Simulation summary

Q: What does HSE06 on r²SCAN geometries give for a Zn atom (bonded to 4 O; 2.94 Å from the defect) at interstitial H (charge +1; as a hydroxyl; nearest metals Ga at 2.4 Å, Ga at 2.5 Å, Ga at 2.6 Å, Zn at 2.9 Å and Zn at 3.1 Å) in amorphous Ga-Zn oxide (Ga:Zn = 1:1) (remark: such values missed their lab check; a learned potential made the glass; includes a lasting rearrangement of the glass)?
A: The ⁶⁷Zn quadrupolar coupling constant C_Q is 13.8 MHz.

Task: estimate the r²SCAN result for an O atom (bonded to 3 Zn; 2.74 Å from the defect) at an O vacancy with two H 4.3 Å away (charge 0; as two H on metals; the missing O was bonded to 4 In; the metals nearest to the vacant site are In at 2.2 Å, In at 2.7 Å, In at 2.7 Å, In at 2.9 Å and Zn at 3.0 Å) in amorphous In-Zn oxide (In:Zn = 1:2) (remark: such values missed their lab check; a learned potential made the glass; includes a lasting rearrangement of the glass).
Answer: ¹⁷O quadrupole coupling constant (C_Q) 4.43 MHz and asymmetry parameter η of the electric field gradient tensor 0.04

Q: What does r²SCAN-D4//rev-vdW-DF2 give for the sublimation 1/2 Hf2(acac)2(OiPr)6(s) → HfC14H28O5(g) (molecular crystal, SG P-1, 1 f.u./primitive cell, hypothetical structure modeled on the Zr analog) (remark: the same calculation in rev-vdW-DF2 missed its lab check on differences between like compounds)?
A: The ΔE_sub (static, no vibrations) is 169.8 kJ/mol and the heat of sublimation at 298 K is 165.9 kJ/mol.

Q: What does LAK on r²SCAN geometries give for an H atom (neighbours In at 1.87 Å (which has 3 O), In at 2.28 Å (5 O), In at 2.43 Å (5 O); nearest O at 2.59 and 2.70 Å) at an O vacancy holding two H (charge 0; as two H on metals; the missing O was bonded to 4 In; nearest metals In at 1.7 Å, In at 2.4 Å, In at 2.4 Å, In at 2.8 Å and Zn at 3.7 Å) in amorphous In-Zn oxide (In:Zn = 2:1) (remark: such values missed their lab check, which had only other elements; a learned potential made the glass; includes a lasting rearrangement of the glass)?
A: The ²H quadrupole coupling constant C_Q is 0.041 MHz and the asymmetry parameter η of the electric field gradient tensor is 0.16.

Task: estimate the LC-ωPBE-D3(BJ)/SMD//B3LYP-D4 result for Si–Ge bond cleavage in SiH2(GeH3)-GeH3 (a cluster model of SiGe) by NH2O⁻ in aqueous solution (extra explicit waters: 3, etchant: 1 M, mechanism: associative) (remark: this method missed its lab check; ωB97M-V's barriers for Ge and SiGe are far above those from measured etch rates).
Answer: free energy of activation ΔG_act (25 °C, max. rise from reactants or any prior minimum) 48.0 kJ/mol and log10 of the Eyring rate constant per bond (s⁻¹) at 25 °C and 1 M etchant 4.4

Task: estimate the GGA-PBEsol result for the band of the C-C stretch of CH3 bonded to C (one mode per cell) at the reacting site after the step O-SiMe3* + ZnEt2 → O-ZnEt* + SiMe3Et (earlier: SiMe3(NMe2) binds at O-H and loses NMe2 as HNMe2) on low-cristobalite SiO2(101) (single-silanol coverage: 4.9 nm⁻²) (lateral cell size 1.6 nm²) (remark: such values missed their lab check in r2SCAN+rVV10; the product may have lower forms).
Answer: harmonic frequency ω 1017 1/cm

Task: estimate the transition-state theory on rev-vdW-DF2 result for one antimony atom adsorbed on the bare (001) face of β-phase Mo2N (remark: the same calculation in r2SCAN+rVV10 missed its lab check on barriers).
Answer: hop frequency per pathway in the easiest direction at 25 °C 1.2e-16 s⁻¹, hop frequency per pathway in the easiest direction at 100 °C 6.5e-11 s⁻¹, hop frequency per pathway in the easiest direction at 250 °C 0.00022 s⁻¹ and hop frequency per pathway in the easiest direction at 400 °C 0.95 s⁻¹

Q: What does HSE06 ΔSCF on r²SCAN+rVV10 geometries give for a C atom (in C6H18N3Ti; bonded to 3 H and N; one of 6 alike) of the adsorbed product of the step O-H* + Ti(NMe2)4 → O-Ti(NMe2)3* + HNMe2 on 4H-SiC(0001) with a monolayer of OH (one on each top Si site) (surface coverage 1.02 nm⁻²) (remark: its lab check passed, but had no case like this; an idealized termination; the product may have lower forms)?
A: The C 1s core-level binding energy (CLBE, from the surface's pre-adsorption vacuum level, aligned to one measured peak) is 290.49 eV and the C 1s chemical shift referenced to the substrate's own C 1s line is 2.64 eV.

Task: estimate the rev-vdW-DF2 result for atomic H adsorbed on Si-terminated tetragonal WSi2(112) precovered with 5.6 I per nm² (1.24 nm² cell) (remark: the surface itself rearranges; the layer has a lower arrangement that the search missed; may include a further rebuilding of the surface).
Answer: adsorbate net charge from Bader charge analysis -0.28 e, ΔΦ_ads -0.04 eV and wavenumber of the stiffest harmonic adsorbate mode 1841 1/cm

Task: estimate the HSE result for a defect pair of fluorine at the oxygen position and fluorine at the oxygen position (F_O–F_O) in hafnon (HfSiO4) (charge +1, spin 1/2, about C2 symmetry, nucleus: Hf with 8 O at 2.11 to 2.27 Å, 3.66 Å from the atom with the most spin, mean of 2 alike) (remark: this charge is never the stable one).
Answer: N↑ − N↓ in the atom's Voronoi cell 0.005 electrons and d-projected spin magnetization within the atom's PAW sphere 0.004 electrons

Q: What does DD-PBE0 give for one Cl atom replacing one O atom in amorphous In-Ga-Zn oxide (In:Ga:Zn atomic ratio 3:1:1) (O site originally coordinated by two Ga at 1.85 and 1.95 Å and one In at 2.16 Å) (remark: a learned potential made the glass; not checked against measurements; one site in one model)?
A: The Fermi level, counted upwards from the conduction band minimum, at which the ion takes two electrons and parts into a neutral O vacancy and a distant ion (charge +1) is 0.88 eV.

Q: What does r²SCAN on r²SCAN+rVV10 geometries give for the reaction Si-C + H2 → Si-H + H-C of one molecule with one Si-C bond in hydrogenated amorphous silicon carbonitride (SiCN:H) with 21% H (modelled as Si46N32C26H28) (at one 1.91 Å bond picked as typical, with the attacked Si bonded to 2 N and 2 C, and the leaving C to 1 H and 3 Si at angles of 97°, 112° and 127° to the bond) (remark: barely checked against measurements; the glass is a bond-switching model; other bonds change too; this glass's gap and easiest reactions may be those of defects; probably about 0.2 eV too low, to judge by coupled cluster on molecules)?
A: The TS energy (relative to the isolated molecule and bare glass) is 2.79 eV and the barrier to reaction from the molecule's energetically most favourable state beside the bond is 2.75 eV.